compound  case  theory  remark  result
Ga0.5Al0.5N/Ga0.9375Al0.0625N grown on GaN(0001)  -  HSE06 + spin-orbit coupling  this method failed a lab check: barrier for holes  valence band discontinuity ΔEv (positive if higher in Ga0.5Al0.5N) -0.282 eV
crystalline Os3Cu gate electrode on a-HfO2, with 2 O/nm² at the interface  -  r2SCAN with HSE06 band edges  a learned potential made the glass; doubtful  Schottky barrier Φp 2.995 eV
NiSb2 contact to GaN (0001)  -  r²SCAN  -  interface energy E_int 1.61 J m-2
AgInSe2 (103) [I-42d]/CuInTe2 (103) [I-42d] heterojunction  -  HSE  not checked against measurements  valence band discontinuity ΔEv (positive if higher in AgInSe2) -0.73 eV; conduction band discontinuity ΔEc (positive if higher in AgInSe2) -0.68 eV
Rh (111) on baddeleyite-type HfO2 (−111)  -  r2SCAN+rVV10  this method failed a lab check: a work of adhesion's change between two substrates  reversible work per unit area to separate the interface into two free surfaces 1.47 J m-2; interfacial work of adhesion (bounded above by 2γ of the metal) 1.47 J m-2; θc 117 °
ZrS3/WSe2 vdW heterojunction  -  r2SCAN+rVV10 with HSE06 band edges  this method failed a lab check: barrier for holes  valence band discontinuity ΔEv (positive if higher in WSe2) 1.355 eV
Fm-3m Cu(100) on P4/mbm Hf3Ge2(100)  -  r2SCAN+rVV10  -  work per unit area to separate the interface into two free surfaces 3.29 J m-2; minimum atom–atom distance between film and substrate 2.43 angstrom; contact potential Vc 1.24 eV
a-In0.8Ti0.2O1.6/GaN heterojunction  -  r2SCAN with hybrid band edges  a learned potential made the glass; this method failed a lab check: barrier for electrons  conduction band discontinuity (In0.8Ti0.2O1.6 relative to GaN) -1.044 eV
Ba(110) on Ta-ended Ta2N(0001) (ε-Fe2N structure)  -  r2SCAN+rVV10  -  reversible work per unit area to separate the interface into two free surfaces 2.08 J m-2; interfacial work of adhesion (bounded above by 2γ of the metal) 0.80 J m-2; θc 0 °; interfacial distance 2.89 angstrom
In contact to InAlP2 (110)  -  r2SCAN with HSE06 band edges  this method failed a lab check: a barrier's change between two contacts on one III–V crystal; this method failed a lab check: a barrier's change between two nitrides or other such compounds on Si or Ge  Schottky barrier Φn 1.25 eV; Schottky barrier Φp 0.98 eV
a-Zr0.8Hf0.2O2/Ga2AsSb heterojunction  -  dielectric-dependent PBE0  a learned potential made the glass; this method failed its lab check  calculated band gap of the dielectric 5.525 eV
Cmc21 WP2(010) on I4/mmm Pt2Si(101)  -  r2SCAN+rVV10  -  work per unit area to separate the interface into two free surfaces 1.80 J m-2; minimum atom–atom distance between film and substrate 2.23 angstrom; contact potential Vc -0.04 eV
Os (10-10) [P6_3/mmc] grown on CaWO4 (101) [I4_1/a]  -  r2SCAN+rVV10  -  minimum atom–atom distance between film and substrate 2.10 angstrom; interface dipole 1.97 eV
PdS2/ZrS2 vdW heterojunction  -  r2SCAN+rVV10 with HSE06 band edges  this method failed a lab check: barrier for holes  valence band discontinuity ΔEv (positive if higher in ZrS2) -0.715 eV
Pt-doped TiC(111)/4H-SiC(0001) interface (Pt on Ti site)  sheet concentration of 3.05×10¹⁴ atoms/cm²  r²SCAN  a lone dopant may differ; an idealized interface; this method failed its lab check on Si and Ge  interfacial segregation energy relative to bulk TiC -2.07 eV; dopant-induced shift of the electron Schottky barrier -0.38 eV
TiNi2Ga contact to GaAs (100)  -  r²SCAN  -  interface energy E_int 0.91 J m-2